{"compound": "polar orthorhombic (Pca21) HfO2 with Ti on 6.25% of the cation sites", "system": "(111) film at +1% biaxial strain, one quasi-random Hf30Ti2O64 cell, uniform polarization reversal with the polar and spacer layers swapping roles", "method": "PBEsol", "remark": "the same calculation in r2SCAN+rVV10 missed its lab check; real films switch at far lower fields", "forward-switching intrinsic E_c, from the steepest gradient of the energy–polarization path [MV/cm]": 11.5, "intrinsic E_c from the steepest slope of the path (backward) [MV/cm]": 11.5}
{"compound": "HfO2 (polar orthorhombic Pca2₁) doped with Ca on 3.12% of the cation sublattice and charge-balanced by vacancies on 1.56% of O sites", "system": "(001) film at -1% biaxial strain, one quasi-random Hf31CaO63 cell, uniform polarization reversal with oxygen crossing the cation planes, through Pbcm", "method": "r2SCAN+rVV10", "remark": "this method missed its lab check; real films switch at far lower fields", "forward-switching intrinsic E_c, from the steepest gradient of the energy–polarization path [MV/cm]": 20.7, "intrinsic E_c from the steepest slope of the path (backward) [MV/cm]": 20.0}
{"compound": "HfO2 (polar orthorhombic Pca2₁) doped with Ba on 3.12% of the cation sublattice and charge-balanced by vacancies on 1.56% of O sites", "system": "(001) film at -3% biaxial strain, one quasi-random Hf31BaO63 cell, uniform polarization reversal with oxygen crossing the cation planes, through Pbcm", "method": "LDA", "remark": "the same calculation in r2SCAN+rVV10 missed its lab check; real films switch at far lower fields", "forward-switching intrinsic E_c, from the steepest gradient of the energy–polarization path [MV/cm]": 24.4, "intrinsic E_c from the steepest slope of the path (backward) [MV/cm]": 20.2}
{"compound": "Mg and Hf co-doped wurtzite AlN (8.33% and 8.33% of cation sites, respectively)", "system": "stress-free, one quasi-random Al40Mg4Hf4N48 cell, uniform polarization reversal through the layered hexagonal structure", "method": "r2SCAN+rVV10", "remark": "this method missed its lab check; real films switch at far lower fields", "forward-switching intrinsic E_c, from the steepest gradient of the energy–polarization path [MV/cm]": 21.5, "intrinsic E_c from the steepest slope of the path (backward) [MV/cm]": 20.4}
{"compound": "polar orthorhombic (Pca21) ZrO2 with Ce on 6.25% of the cation sites, with the dopants filling adjacent cation planes in turn, normal to the polar phase's b axis", "system": "stress-free, Zr30Ce2O64 cell, uniform polarization reversal with the polar and spacer layers swapping roles", "method": "r2SCAN+rVV10", "remark": "this method missed its lab check; real films switch at far lower fields", "forward-switching intrinsic E_c, from the steepest gradient of the energy–polarization path [MV/cm]": 9.2, "intrinsic E_c from the steepest slope of the path (backward) [MV/cm]": 9.3}
{"compound": "polar orthorhombic ZrO2 with Te substituting for 3.12% of the cations", "system": "stress-free, one quasi-random Zr31TeO64 cell, uniform polarization reversal with oxygen crossing the cation planes, through Pbcm", "method": "r2SCAN+rVV10", "remark": "this method missed its lab check; real films switch at far lower fields", "forward-switching intrinsic E_c, from the steepest gradient of the energy–polarization path [MV/cm]": 14.3, "intrinsic E_c from the steepest slope of the path (backward) [MV/cm]": 15.1}
{"compound": "polar orthorhombic (Pca21) ZrO2 with Al on 3.12% of the cation sites, Y on 3.12% of the cation sites and compensating vacancies on 1.56% of the O sites", "system": "stress-free, one quasi-random Zr30AlYO63 cell, uniform polarization reversal with oxygen crossing the cation planes, through Pbcm", "method": "PBEsol", "remark": "the same calculation in r2SCAN+rVV10 missed its lab check; real films switch at far lower fields", "forward-switching intrinsic E_c, from the steepest gradient of the energy–polarization path [MV/cm]": 12.8, "intrinsic E_c from the steepest slope of the path (backward) [MV/cm]": 12.4}
{"compound": "polar orthorhombic ZrO2 with both Si substitution (3.12% of cation sites) and uncompensated O-site vacancies (1.56% of O sites)", "system": "stress-free, one quasi-random Zr31SiO63 cell, uniform polarization reversal with oxygen crossing the cation planes, through Pbcm", "method": "PBEsol", "remark": "the same calculation in r2SCAN+rVV10 missed its lab check; real films switch at far lower fields", "forward-switching intrinsic E_c, from the steepest gradient of the energy–polarization path [MV/cm]": 15.2, "intrinsic E_c from the steepest slope of the path (backward) [MV/cm]": 15.5}